{"formula": "polar orthorhombic (Pca21) HfO₂ with Gd on 3.12% of the cation sites and Ta on 3.12% of the cation sites", "case": "stress-free, one quasi-random Hf30GdTaO64 cell, single domain, axis 1 the long one and 3 along the polarization as counted from fluorite", "xc": "DFT-r2SCAN", "remark": "not checked against measurements", "C11 [GPa]": 373, "C22 [GPa]": 411, "C33 [GPa]": 401, "C23 [GPa]": 132, "C13 [GPa]": 108, "C12 [GPa]": 143}
{"formula": "interstitial O at the coincidence interface of tetragonal MoSi2(110) with Ti(0001)", "case": "one solute atom per 0.71 nm², matched at 4:9 surface cells, rotated by 0.1°, Ti strained by 2.8% and 2.5%", "xc": "DFT-r2SCAN", "remark": "this method missed its lab check; an idealized interface, with no sites tried inside the Ti; the conductor would break within itself first", "ΔW_sep per solute atom (Rice-Wang), solute on the Ti fracture surface, negative for embrittlement [eV]": -1.36, "change in the Griffith work of interfacial separation due to the solute (solute on the Ti fracture surface) [J/m²]": -0.31}
{"formula": "amorphous InGaZnO4 of low density (5.53 g/cm³)", "case": "H atom (of a hydroxyl; nearest O at 0.989 and 1.68 Å; its O has Ga at 1.91 Å (which has 4 O), In at 2.08 Å (5 O)) at interstitial H (charge +1; as a hydroxyl; nearest metals Ga at 2.4 Å, Ga at 2.5 Å, In at 2.7 Å, Ga at 2.8 Å and In at 3.5 Å)", "xc": "HSE06 on r2SCAN geometries", "remark": "such values missed their lab check, which had only other elements; a learned potential made the glass", "C_Q(²H) [MHz]": 0.215, "EFG asymmetry parameter η": 0.11}
{"formula": "asymmetric 44.4° grain boundary (1 -11 5)/(-1 -1 1) (Σ21) in bcc W", "xc": "DFT-r2SCAN", "largest interstitial void radius (void center to nearest nucleus) [Å]": 2.21}
{"formula": "OH-terminated amorphous SiO₂ (4.1 OH nm⁻²)", "case": "reaction Mo(CO)6 → Mo(CO)5* + CO at a full inhibitor layer of 2,2,6,6-tetramethyl-3,5-heptanedione (enol) (bound by Hthd + OH* → C11H19O2* + H2O; 1.4 per nm²), less one molecule per cell,, 1.45 nm² cell", "xc": "ωB97M-V//r2SCAN+rVV10", "remark": "not checked against measurements; from a constrained structure, not a true saddle; one patch of a glass that a learned potential made; the slab has a lower form", "apparent activation energy relative to the separated reactants [eV]": 0.62, "barrier height measured from the adsorbed state [eV]": 1.51, "ETS(inhibited) − ETS(uninhibited), each at its best site [eV]": 0.40}
{"formula": "alpha-Al2O3", "sg": "R-3c", "case": "Os on Al's site, net spin 2 μB at charge +3 and 3 μB at charge +2", "xc": "HISS", "remark": "such values missed their lab check", "lattice relaxation energy in charge state +3, starting from the relaxed structure of charge state +2 [eV]": 1.10, "dimensionless Huang–Rhys coupling constant S for the defect relaxing in charge state +3 from its charge +2 geometry": 14, "effective phonon energy at charge +3, +3/+2 configuration coordinate [meV]": 70, "lattice relaxation energy in charge state +2, starting from the relaxed structure of charge state +3 [eV]": 1.23, "dimensionless Huang–Rhys coupling constant S for the defect relaxing in charge state +2 from its charge +3 geometry": 15, "effective phonon energy at charge +2, +3/+2 configuration coordinate [meV]": 72}
{"formula": "a-InGaZnO (In:Ga:Zn = 3:1:1)", "case": "H atom (of a hydroxyl; nearest O at 0.968 and 2.78 Å; its O has In at 2.25 Å (which has 6 O), In at 2.37 Å (6 O)) at interstitial H (charge -1; as a hydroxyl; nearest metals In at 2.7 Å, In at 2.7 Å, In at 3.0 Å, In at 3.3 Å and In at 3.5 Å)", "xc": "LAK on r2SCAN geometries", "remark": "such values missed their lab check, which had only other elements; a learned potential made the glass; it may ionize in a larger cell; metals trap two of the electrons, and in HSE06 such forms are almost never as stable as charge +1", "C_Q(²H) [MHz]": 0.302, "EFG asymmetry parameter η": 0.08}
{"formula": "scission of surface-bound Ru(C₂H₅)(CO) into surface-bound Ru(C₂H₅) and CO on Ru(101̄5)", "xc": "RPBE//rev-vdW-DF2", "activation barrier relative to the adsorbed reactant [eV]": 0.13}
{"formula": "CH₃C(CH)CH₂* dissociation to CH₂C(CH)CH₂* + H* on the RhAl(110) surface exposing both Al and Rh", "xc": "RPBE//rev-vdW-DF2", "remark": "not checked against measurements", "energy change of the surface reaction, each species adsorbed on its own [eV]": 0.57}
{"formula": "gaseous NiI", "case": "name: nickel monoiodide", "xc": "r2SCAN-D4//ωB97X-D3(BJ)", "remark": "not checked against measurements; the double hybrid and the other functionals disagree; a ground state's spin is unsure; probably a little low, as the bonds to iodine come out too short", "negative-ion vertical detachment energy [eV]": 1.78}
{"formula": "planar-constrained hexagonal h-GaN with 8.33% of the cations replaced by Sc", "case": "clamped to the wurtzite phase's (0001) plane at 0% biaxial strain, one quasi-random Ga44Sc4N48 cell", "xc": "r2SCAN+rVV10", "Q_Bader(Ga), mean [e]": 1.70, "Q_Bader(Sc), mean [e]": 1.89, "Q_Bader(N), mean [e]": -1.71}
{"formula": "zinc blende GaN doped with 16.7% Yb on the cation sites", "case": "stress-free, one quasi-random Ga40Yb8N48 cell", "xc": "r2SCAN+rVV10", "remark": "not checked against measurements", "energy above the wurtzite phase [meV per formula unit]": 43.0}
{"formula": "gas-phase dissociative electron attachment e⁻ + ZrF4(NCMe) → ZrF3(NCMe) + F⁻", "case": "NCMe: acetonitrile", "xc": "ωB97M-V//ωB97X-D3(BJ)", "remark": "not checked against measurements", "0 K thermochemical threshold energy [eV]": 3.41}
{"formula": "the reaction AlH(N(CH3)2)2* → Al(N(CH3)2)2* + H* on Al-terminated Al3Ti(110)", "xc": "rev-vdW-DF2", "remark": "this method puts whole depositions too far uphill", "energy change of the surface reaction, each species adsorbed on its own [eV]": 0.11}
{"formula": "gas-phase reaction BCl2(hfac) → BCl2 + hfac", "case": "hfac: hexafluoroacetylacetonato", "xc": "r2SCAN-D4//PBE0-D3(BJ)", "remark": "not checked against measurements", "DH_298 (bond dissociation enthalpy) [kJ mol⁻¹]": 513.0}
{"formula": "wurtzite AlN with Mg on 8.33% of the cation sites and Zr on 8.33% of the cation sites", "case": "(0001) film at -2% biaxial strain, one quasi-random Al40Mg4Zr4N48 cell, single domain", "xc": "r2SCAN+rVV10", "clamped-ion contribution to the piezoelectric constant e33 [C m⁻²]": -0.56, "ionic contribution to the piezoelectric coefficient e33 [C m⁻²]": 2.05, "elastic constant C33 without internal-strain relaxation [GPa]": 466}
{"formula": "gaseous MoCp(allyl)(CO)", "case": "name: (allyl)(carbonyl)(cyclopentadienyl)molybdenum", "xc": "ωB97M-V without VV10//ωB97X-D3(BJ)", "remark": "not checked against measurements; a ground state's spin is unsure", "orientationally averaged static electronic polarizability [Å³]": 21.1}
{"formula": "Pca2₁ HfO₂ with an uncompensated oxygen-vacancy concentration of 1.56% of the O sublattice", "case": "(111) film at -2% biaxial strain, Hf32O63 cell", "xc": "DFT-r2SCAN", "remark": "not checked against measurements", "cell parameter a [Å]": 5.194, "b [Å]": 4.993, "c-axis lattice parameter [Å]": 5.020}
{"formula": "HfO₂:Sb (Pca2₁, 18.8% cation-site substitution, 4.69% of O sites vacant for charge balance)", "case": "stress-free, one quasi-random Hf26Sb6O61 cell, single domain, axis 1 the long one and 3 along the polarization as counted from fluorite", "xc": "DFT-r2SCAN", "remark": "not checked against measurements", "C44 [GPa]": 79, "C55 [GPa]": 44, "C66 [GPa]": 94}
{"formula": "adsorbed Al(CH₃O)Cl₂ on Al-terminated Al₃Ta(110)", "xc": "optB88-vdW//rev-vdW-DF2", "remark": "the same calculation in rev-vdW-DF2 missed its lab check on binding energies", "adsorption free energy in the harmonic approximation at 200 °C and 10 Pa [eV]": -1.46, "adsorption free energy in the harmonic approximation at 300 °C and 10 Pa [eV]": -1.19, "adsorption free energy in the harmonic approximation at 400 °C and 10 Pa [eV]": -0.91}
{"formula": "gas-phase electron-impact dissociative ionization e + PH₃ → PH₂⁺ + H + 2e", "xc": "r2SCAN-D4//ωB97X-D3(BJ)", "remark": "not checked against measurements", "0 K thermochemical threshold energy [eV]": 13.51}
{"formula": "CH₂F₂ adsorbate on TiN(111) capped with a saturated NH layer in place of the next N layer", "case": "coverage 1.08 per nm², intact", "xc": "r2SCAN+rVV10", "remark": "an idealized termination", "Bader net charge on the adsorbed molecule or its fragments [e]": -0.02, "work function shift upon adsorption [eV]": 0.20}
{"formula": "Si(001)(2×1)-H", "case": "band of the bend of GeH bonded to three Si (2 modes per cell) at the reacting site after the step H* + H* → H2(g) (with one atom from each of two neighbouring top atoms that aren't dimerised (SiH-H and GeH-H); each site atom also has an outer H), 2.4 nm² cell", "xc": "rev-vdW-DF2", "remark": "not checked against measurements; the product may have lower forms", "integrated IR absorption intensity per cell, polarised along the surface normal [km/mol]": 0.4}
{"formula": "amorphous InGaO_x (In/Ga = 1/1)", "case": "O atom (of those within 4 Å) whose 1s level changes most at an O vacancy (charge 0)", "xc": "HSE06 on r2SCAN geometries", "remark": "such values missed their lab check; a learned potential made the glass; some sites may ionize in a larger cell; some sites aren't minima in HSE06; some sites include a lasting rearrangement of the glass", "mean abs(C_Q) of ¹⁷O over 16 sites [MHz]": 4.39, "smallest absolute ¹⁷O NQCC (C_Q) of 16 oxygen sites [MHz]": 1.62, "highest absolute value of C_Q(¹⁷O) across 16 sites [MHz]": 6.12, "spread (1 s.d.) in the absolute value of the nuclear quadrupole coupling constant C_Q of ¹⁷O among 16 sites [MHz]": 1.48}